Computed values

calcium lanthanum silver germanide Ca₂LaAg₂Ge₂, (112̄0) slab, about 11 Å thick (on the ordered crystal's own axes); hybrid DFT (HSE06); work function: 3.22 eV
plutonium platinum silicide PuPt₂Si₂ in P4/nmm, (100) facet, 6.3 Å film; DFT (PBEsol) (remark: not the ground state); work function: 4.16 eV
tantalum ruthenium arsenide Ta₂Ru₅As in Pbam, (100) facet, 5.4 Å film; DFT (r2SCAN); work function: 4.23 eV
intermetallic NiAl₂, (100) slab, about 13 Å thick ({111} on the underlying cubic axes), with Si for the outermost Al; DFT (LDA); work function: 4.97 eV